DFT results

According to SevenNet-0 (machine-learned potential), ScZr$_{2}$N$_{3}$ (P$\bar{3}$m1) has a lowest optical phonon at the zone centre (negative if imaginary) of 122.6 cm⁻¹.
At the DFT (PBEsol) level, MgCd$_{3}$Ga$_{5}$ (Fmm2) shows a formation energy of 0.0 eV/atom.
At the hybrid DFT (HSE06) level, the (110) surface of Sc$_{2}$RhPd (P4/mmm) (4.5 Å thin film) shows a theoretical band gap of 0.0 eV.
According to DFT (r2SCAN), a platinum-on-ruthenium substitution (site 1 of 2) in ordered Hf$_{0.5}$Zr$_{2.5}$Ru$_{2}$ (P4/mmm) (with 12.5% platinum) has a density of states within about 0.4 eV of the Fermi level of 0.601 states/eV per atom.
At the DFT (r2SCAN) level, the neutral gold vacancy (next to 3 Ge) in Ba$_{4}$Au$_{5}$Ge$_{3}$ (Cm) (36-atom supercell, elemental reference states) shows a formation energy of 1.7 eV.
According to MS0, ordered In$_{0.6}$Ga$_{0.4}$As$_{0.3}$P$_{0.5}$Sb$_{0.2}$ (Cm) (remark: doubtful: it includes the strain energy of another functional's geometry) has a formation energy of -0.2 eV/atom.
At the DFT (PBEsol) level, NaTaN$_{2}$ (I$\bar{4}$2d) shows an electron effective mass of 0.72 m_e.
According to DFT (r2SCAN), Ta8Co15IrAl8 (F-43m) has a density of states within about 0.4 eV of the Fermi level of 0.202 states/eV per atom, a spin polarisation near the Fermi level of 98.53 % and a largest spin moment on one atom of 1.254 μB.